DFT results

Task: estimate the Boltzmann equation in r2SCAN+U result for the magnesium vanadium oxide MgVO3 in P-1 (temperature: 600).
Answer: mean relative phonon linewidth at 600 K (BTE, r2SCAN+U) 3.96 % and κC/(κP + κC) at T = 600 K (r2SCAN+U phonon BTE) 14.75 %

Task: estimate the Boltzmann equation in r2SCAN+U result for CrNbO4 in I41md (temperature: 600).
Answer: mean relative phonon linewidth at 600 K (BTE, r2SCAN+U) 4.89 % and κC/(κP + κC) at T = 600 K (r2SCAN+U phonon BTE) 17.28 %